{"compound": "pristine TiN(100)", "system": "surface Ti atom (bonded to 5 N, and to C of the adsorbate; 0.2 Å above the adsorbate-free surface's top heavy atom) beside the adsorbed product of the step AlMe2Cl → AlMeCl* + Me*, adsorbed at an areal density of 0.86/nm²", "method": "RPBE ΔSCF on r2SCAN+rVV10 geometries", "remark": "its lab check passed, but had no case like this; the program warned about the relaxation's electronic state; its calibration, in a metal, may not carry over; the product may have lower forms", "Ti 2p3/2 core-level binding energy relative to EF (calibrated against one experimental peak) [eV]": 455.08}
{"compound": "single antimony adatom at an A-type step, with its square microfacet, on Re(0001)", "method": "r2SCAN+rVV10", "ΔE(terrace → step foot) [eV]": -1.178}
{"compound": "IrSi", "space_group": "Pnma", "system": "P at an interstitial site, alternative low-energy site, P kicks out a host Si atom and occupies its site, coordinated by 6 Ir and 2 Si, 0.06 Å from the nearest ideal Si position, with host Si displaced off-lattice", "method": "DFT-r2SCAN", "net Bader charge of phosphorus [e]": 0.09, "phosphorus atomic volume V from Bader partitioning [Å^3]": 12.3}
{"compound": "N on Si's site near the interface of pseudomorphic Si0.75Ge0.25 on Si(001)", "system": "at a depth of 0.3 Å in the Si from interface 1", "method": "TASK", "remark": "one site in one model; one charge is only metastable; the same calculation in HSE06 missed its lab check", "(+1/0) charge transition level above the VBM of Si0.75Ge0.25 [eV]": -0.14}
{"compound": "α-AlF3(01-12), six-coordinated site", "system": "reaction AlH* + 2 F* → Al vacancy + AlHF2(g) at a top Al atom (originally bonded to 6 F), cell area 1.92 nm²", "method": "ωB97M-V//r2SCAN+rVV10", "remark": "not checked against measurements", "desorption energy of the etching product [eV]": 5.18}
{"compound": "atomic B on the Si-terminated MnP-type RhSi(011) surface", "system": "axis convention b < a < c, θ(B) = 1.3 nm⁻², most favourable site", "method": "rev-vdW-DF2", "maximum host-atom displacement [Å]": 0.41, "lattice distortion energy of the host [eV]": 1.02}
{"compound": "reaction intermediate for cleavage of the In–N bond in In(OH)F(H2O)-NHIn(OH)2(H2O) (InN cluster model) by H3PO4 in aqueous solution", "system": "3 further explicit waters, etchant at 1 mol/L, a path on which the metal first binds the new group; at this point: with the bond whole and a new group other than water on the metal", "method": "ωB97M-V/SMD//B3LYP-D4", "Wiberg bond order (WBO) of the indium–nitrogen bond to the leaving group": 0.46, "IAO net charge q(In) of the central atom [e]": 1.58, "IAO atomic charge on the departing N atom [e]": -1.00}
{"compound": "α-cristobalite SiO2(101) with 4.9 single silanols per nm²", "system": "band of the skeletal bend at CH bonded to two C and Ru (mixed with the antisymmetric Ru-C stretch of CH bonded to two C and Ru; the lower in wavenumber of 2 such; 2 modes per cell) at the reacting site before the step O-Ru(C5H5)* + H2O + H2O → O-Ru(OH)* + CpH + H2O (earlier: RuCp2 binds at O-H and loses Cp as CpH), 1.6 nm² cell", "method": "DFT-PBEsol", "remark": "not checked against measurements", "out-of-plane IR intensity per cell [km/mol]": 3.2}
{"compound": "zinc-blende Si0.5Ge0.5", "system": "P–F defect pair (P_Ge–F_i), an ordered alloy, charge 0, C3v symmetry, local vibrational mode: the 3rd highest of 5, mostly of atoms other than the defect's F and P, 2-fold degenerate", "method": "PBEsol at r2SCAN's lattice", "harmonic vibrational frequency (64-site supercell, single k-point) [cm⁻¹]": 413}
{"compound": "non-crystalline In-Ga oxide of metal composition In:Ga = 1:2", "system": "O atom (neighbours Ga at 1.75 Å (which has 3 O), In at 2.15 Å (5 O), In at 2.26 Å (7 O); 2.79 Å from the defect) at an O vacancy (charge +2; the missing O was bonded to 2 Ga; nearest metals Ga at 2.2 Å, Ga at 2.7 Å, Ga at 2.9 Å, In at 3.4 Å and In at 3.5 Å)", "method": "LAK with a full core hole on r2SCAN geometries", "remark": "such values missed their lab check; a learned potential made the glass", "shift in the O K-edge absorption threshold with respect to the same atom without the defect [eV]": -1.14, "O K-edge XANES centroid shift (same atom, with defect minus without) [eV]": -0.23}
{"compound": "(111)-oriented bixbyite In2O3 with a bare surface", "system": "Cl atom (in Cl4Ta; bonded to Ta; one of 2 alike) of reacted TaCl5 (split into Cl4Ta (on In and O) and Cl (on In)), adsorbed at an areal density of 0.56/nm²", "method": "r2SCAN on r2SCAN+rVV10 geometries", "remark": "other products may be lower", "atoms-in-molecules (AIM) charge on Cl in the ground state [e]": -0.54, "Cl Bader charge (core-hole state, incl. hole charge) [e]": 0.11, "change in adsorbate Bader electron population from the ground state to the core-hole state (overestimates electron transfer)": 0.32, "spread of the Cl 2p3/2 initial-state shifts across like atoms (highest minus lowest) [eV]": 0.27}
{"compound": "InGaZnO4 in non-crystalline form", "system": "reaction Ga-O + NH3 → Ga-NH2 + H-O of one molecule with one Ga-O bond, one site chosen for a low-lying TS, bond length 1.91 Å, attacked Ga neighbors: 5 O, leaving O neighbors: 2 Ga + 1 In, angles to the bond: 104°, 105°", "method": "r2SCAN+rVV10", "remark": "barely checked against measurements; a learned potential made the glass; other bonds change too; probably about 0.2 eV too low, to judge by coupled cluster on molecules; the search is unsure in glasses with a metal; includes the molecule's move from another atom, where it may react more easily", "barrier height from the molecule's lowest-energy configuration adjacent to the bond [eV]": 1.04}
{"compound": "non-crystalline In-Ga oxide of metal composition In:Ga = 1:1", "system": "Ga atom (bonded to 5 O; to 4 O without the defect; 2.47 Å from the defect) at interstitial H (charge -1; as a hydroxyl; nearest metals In at 2.4 Å, Ga at 2.4 Å, Ga at 2.5 Å, Ga at 2.8 Å and Ga at 3.1 Å)", "method": "DFT-r2SCAN", "remark": "such values missed their lab check; a learned potential made the glass; it may ionize in a larger cell; metals trap two of the electrons, and in HSE06 such forms are almost never as stable as charge +1", "⁷¹Ga quadrupole coupling constant (C_Q) [MHz]": -13.0, "electric field gradient asymmetry parameter": 0.37}
{"compound": "PtAl2", "space_group": "Fm-3m", "system": "vacancy-mediated migration of Zn, substituting for Al, as a complex with a vacant Al site", "method": "PBEsol on r2SCAN geometries", "remark": "the same calculation in r2SCAN missed its lab check", "activation energy of diffusion at a fixed vacancy concentration [eV]": 0.91}
{"compound": "α-Al2O3", "space_group": "R-3c", "system": "F on O's site next to N on O's site, charge -1, spin 1/2, about C1 symmetry, nucleus: N with 4 Al at 1.83 to 1.90 Å, part of the defect, 3.24 Å from the atom with the most spin", "method": "r2SCAN on HSE06 geometries", "remark": "this charge is never the stable one; in a test radical the isotropic part was over 25% off the all-electron value", "¹⁴N Fermi contact hyperfine constant [MHz]": 12.7, "dipolar hyperfine coupling T of ¹⁴N (A∥ = A_iso + 2T) [MHz]": 0.80}
{"compound": "H_O (one H on an O site) in amorphous In-Ga-Zn oxide with In:Ga:Zn = 3:2:1", "system": "site-averaged value", "method": "HSE06 (relaxed in HSE06) + transition-state theory with r2SCAN prefactors", "remark": "a learned potential made the glass; not checked against measurements; in r2SCAN it would probably ionise first at some sites", "log10 k_hop(100 °C) in s⁻¹, minimum-Ea H migration between metal cations, defect charge +1": -7.6, "log10 k_hop(250 °C) in s⁻¹, minimum-Ea H migration between metal cations, defect charge +1": -1.6}
{"compound": "gas-phase formation of TaBr4Cl and TiBrCl3 from TaBr5 and TiCl4 via ligand exchange", "method": "r2SCAN-D4//ωB97X-D3(BJ)", "remark": "not checked against measurements", "enthalpy change from reactants to products at 298 K [kJ/mol]": -4.4}
{"compound": "amorphous In-Ga-Zn-O (In:Ga:Zn = 2:1:1)", "system": "O atom (neighbours Ga at 1.90 Å (which has 4 O), In at 2.11 Å (5 O), In at 2.21 Å (6 O), Zn at 2.25 Å (5 O); 3.72 Å from the defect) at an O vacancy (charge 0; the missing O was bonded to 2 In, 1 Ga and 1 Zn; nearest metals Ga at 2.2 Å, Zn at 2.2 Å, In at 2.3 Å, In at 2.6 Å and In at 3.0 Å)", "method": "DFT-r2SCAN", "remark": "such values missed their lab check; a learned potential made the glass; includes a lasting rearrangement of the glass", "¹⁷O C_Q [MHz]": 2.98, "electric field gradient asymmetry parameter": 0.81}
{"compound": "near-interface C_Si defect in SiO2/4H-SiC(11-20)", "system": "distance to interface 2 = 2.0 Å, in a-SiO2, nearest neighbors 1 × C, 3 × O", "method": "HISS", "remark": "one site in one model; shallow levels aren't counted; includes a wider rearrangement of the stack; its depth differs with its charge", "lowest-formation-energy charge state with the Fermi level at the valence band edge of 4H-SiC [e]": 1, "thermodynamically stable charge state with the Fermi level at the 4H-SiC CBM [e]": -2}
{"compound": "O vacancy with added Cl near the amorphous HfO2/amorphous SiO2 interface", "system": "at a depth of 2.7 Å in amorphous HfO2 from interface 1", "method": "DFT-HSE06", "remark": "one site in one model", "total spin magnetisation in charge state +3 [μ_B]": 0.00, "d(Cl–Hf), shortest bond of the Cl atom, q = +3 [Å]": 2.588, "atomic charge of Cl in the intrinsic atomic orbital basis, charge state +3 [e]": -0.27}
{"compound": "RuSi", "space_group": "Pm-3m", "system": "Zn-on-Ru substitution", "method": "DFT-r2SCAN", "remark": "not checked against measurements", "dissolution energy of Zn with elemental bulk Zn and Ru as reference states [eV]": 3.45}
{"compound": "Ni3Al", "space_group": "Pm-3m", "system": "I bound to the Ni vacancy, I coordination: 11 Ni + 1 Al, one Al shifted from Al site to Ni site, includes vacancy creation, reference states: gaseous I2 for I, pure element for removed Ni", "method": "PBEsol on rescaled r2SCAN geometries", "remark": "not checked against measurements; run without spin, though r2SCAN would give the crystal moments", "E_sol (no ZPE) [eV]": 2.38, "solution energy with zero-point vibrational energy (ZPVE) evaluated at the r2SCAN level [eV]": 2.40}
{"compound": "Ti(CH3)Cl3/Si3H8 thermal ALD of Ti5Si3 (Ti(CH3)Cl3 dosed first) on Si/Ti-terminated Ti5Si3(0001)", "system": "doses: 10 Pa for 2 s then 100 Pa for 10 s, with 5 s purges", "method": "a mean-field microkinetic model on RPBE//rev-vdW-DF2 (worse than guessing on published processes)", "remark": "this model missed its lab check; growth from the precursor alone may be false; the model has no sink for the precursor's carbon, so any that stays limits growth; saturation is unsure, as dense layers rebuild the surface; self-limited growth, off the film's composition", "net Si gain per ALD cycle at a substrate temperature of 200 °C [atoms/nm²]": 1.4, "net Ti gain per ALD cycle at a substrate temperature of 200 °C [atoms/nm²]": 0.69}
{"compound": "hydroxylated MgO(111), with 13.1 bridging OH per nm²", "system": "band of the rock of CH3 bonded to N (the 2nd highest in wavenumber of 3 such; 3 modes per cell) at the reacting site after the step O-H* + Hf(NMe2)4 → O-Hf(NMe2)3* + HNMe2, 0.9 nm² cell", "method": "rev-vdW-DF2", "remark": "such values missed their lab check in r2SCAN+rVV10; the product may have lower forms", "intensity-weighted mean harmonic frequency [cm⁻¹]": 1113}